monoclinic ScAl7N8 [Cm, No. 8], W_i, alloy with an ordered atomic arrangement by DD-RSH-CAM (remark: a lower state may be missing; a charge may not be stable; a further charge may be stable; this method missed its lab check) => lowest stable charge -3 e
zinc-blende BP [F-43m], interstitial Pt by r²SCAN with HSE06 band edges (remark: a lower state may be missing; a further charge may be stable) => lowest stable charge 0.00 e
ferroelectric LiTaO3, Rh_Li by HSE06 (remark: a further charge may be stable) => lowest stable charge -2 e
wurtzite BeO, P_Be by r²SCAN with HSE06 band edges => lowest stable charge -5 e
monoclinic HfO2 [P21/c, No. 14], C_i by r²SCAN with HSE06 band edges (remark: a lower state may be missing) => lowest stable charge -2 e
orthorhombic Sb2S3, Ga_Sb, at the 4c position, 5 × S at ⟨d⟩ = 2.70 Å by r²SCAN+rVV10 with HSE06 band edges (remark: a further charge may be stable; a charge may not be stable; a lower state may be missing) => lowest stable charge -2 e
MgZnSe2 [P-4m2], Rh on Zn's site, an ordered alloy by r²SCAN+rVV10 with HSE06 band edges => lowest stable charge -1 e
wurtzite CdS, Pd_i by HSE06 (remark: a lower state may be missing; a further charge may be stable; this method missed its lab check) => lowest stable charge 0.00 e
w-InN, Sr_In by DD-RSH-CAM (remark: a charge may not be stable; a further charge may be stable; this method missed its lab check) => lowest stable charge -1 e
cubic GaAl3P4 [P-43m, No. 215], Cr_i, alloy with an ordered atomic arrangement by r²SCAN with HSE06 band edges (remark: a lower state may be missing) => lowest stable charge 0.00 e
cubic InAl3P4 [P-43m, No. 215], W_i, alloy with an ordered atomic arrangement by r²SCAN with HSE06 band edges (remark: a lower state may be missing) => lowest stable charge 0.00 e
InAl7N8 [Cm], Re on In's site, an ordered alloy by HSE06 => lowest stable charge -1 e
ceria (CeO2), Au on Ce's site by DD-RSH-CAM (remark: a lower state may be missing) => lowest stable charge -3 e
BN [F-43m], Br on N's site by r²SCAN with HSE06 band edges (remark: a charge may not be stable) => lowest stable charge -1 e
cubic Ga3AlP4 [P-43m, No. 215], F_P, alloy with an ordered atomic arrangement by DD-RSH-CAM (remark: a charge may not be stable) => lowest stable charge -2 e
zinc-blende CdTe [F-43m], Rh on Cd's site by HSE06 => lowest stable charge -1 e
tetragonal GaAlSb2 [P-4m2, No. 115], Co_i, alloy with an ordered atomic arrangement by DD-RSH-CAM (remark: a lower state may be missing; a further charge may be stable; this method missed its lab check) => lowest stable charge 0.00 e
alpha-Si3N4, Gd_Si, at the 6c position, 4 × N at ⟨d⟩ = 1.74 Å by HSE06 (remark: a charge may not be stable; the carriers may be the host's own; not checked against measurements) => lowest stable charge -5 e
monoclinic As2Se3 [C2/m, No. 12], Pt_i by r²SCAN+rVV10 with HSE06 band edges (remark: a lower state may be missing; a further charge may be stable; this method missed its lab check) => lowest stable charge -2 e
InAlP2 [P-4m2], Re on Al's site by HSE06 => lowest stable charge -1 e
monoclinic WO3 [P21/c, No. 14], Cd_W by DD-RSH-CAM (remark: a further charge may be stable) => lowest stable charge -4 e
ZnTe [F-43m], Gd on Zn's site by HSE06 (remark: a charge may not be stable; this method missed its lab check) => lowest stable charge -1 e
rhombohedral LaAlO3 [R-3c, No. 167], Ag_i by DD-RSH-CAM (remark: a further charge may be stable; a lower state may be missing; the guest may have taken a host atom's site; this method missed its lab check) => lowest stable charge -1 e
YAG (Y3Al5O12), P_Y by DD-RSH-CAM => lowest stable charge -2 e
Dy2O3 [Ia-3], interstitial Cr by r²SCAN with HSE06 band edges (remark: a lower state may be missing; a further charge may be stable) => lowest stable charge 0.00 e
monoclinic YAl3N4 [Cm, No. 8], Pt_Y, alloy with an ordered atomic arrangement by r²SCAN with HSE06 band edges => lowest stable charge -2 e
wurtzite CdSe, Pb_Cd by HSE06 (remark: a further charge may be stable) => lowest stable charge 0.00 e
trigonal YOF, Nb_Y by HSE06 (remark: a charge may not be stable; the carriers may be the host's own; a further charge may be stable) => lowest stable charge -3 e
ferroelectric LiNbO3 [R3c, No. 161], Ir_Li by r²SCAN with HSE06 band edges (remark: a charge may not be stable; a further charge may be stable) => lowest stable charge -2 e
tetragonal Zn2SnO4 [P4122, No. 91], Pt_Sn by HSE06 => lowest stable charge 0.00 e
cubic Zn4SeS3 [P-43m, No. 215], As_S, alloy with an ordered atomic arrangement by HSE06 (remark: not checked against measurements) => lowest stable charge -1 e